WTiK2N4 (#82)
functional: r²SCAN-L
conduction-band effective mass: 0.80 m₀